DFT results

- Sc3Al2B2 (Cmmm): r2SCAN maximum local moment m_max 0.18 Bohr magnetons, volume magnetization μ0M 0.00 T, absolute DOS spin polarization at EF 0.00 %, energy of the lowest non-ferromagnetic order relative to the ferromagnetic state -6 meV per magnetic atom
- Gd3InN (Pm-3m): r2SCAN maximum local moment m_max 7.02 Bohr magnetons, volume magnetization μ0M 2.20 T, absolute DOS spin polarization at EF 55 %, energy of the lowest non-ferromagnetic order relative to the ferromagnetic state 14 meV per magnetic atom
- MnGa2 (P4/mmm): r2SCAN maximum local moment m_max 3.45 Bohr magnetons, volume magnetization μ0M 0.00 T, absolute DOS spin polarization at EF 0.00 %, energy of the lowest non-ferromagnetic order relative to the ferromagnetic state -6 meV per magnetic atom
- Sr2MnHfO6 (I4/m, tetragonal): r2SCAN+U maximum local moment m_max 2.57 Bohr magnetons, volume magnetization μ0M 0.00 T, energy of the lowest non-ferromagnetic order relative to the ferromagnetic state -13 meV per magnetic atom
- SrLa2Mn6Ge6 (I4/mmm, tetragonal): r2SCAN maximum local moment m_max 3.74 Bohr magnetons, volume magnetization μ0M 0.00 T, absolute DOS spin polarization at EF 0.00 %, energy of the lowest non-ferromagnetic order relative to the ferromagnetic state -124 meV per magnetic atom
- Pr2CuSi2 (C2/m, monoclinic): r2SCAN (remark: 4f moments left out) maximum local moment m_max 0.06 Bohr magnetons, volume magnetization μ0M 0.00 T, absolute DOS spin polarization at EF 0.00 %
- Cd3Ni3(AsO4)4 (P2_1/c, monoclinic): r2SCAN+U maximum local moment m_max 1.70 Bohr magnetons, volume magnetization μ0M 0.00 T, energy of the lowest non-ferromagnetic order relative to the ferromagnetic state -2 meV per magnetic atom
- Co4Ni3 (P63/m): r2SCAN+rVV10 maximum local moment m_max 1.96 Bohr magnetons, volume magnetization μ0M 1.50 T, absolute DOS spin polarization at EF 62 %, energy of the lowest non-ferromagnetic order relative to the ferromagnetic state 131 meV per magnetic atom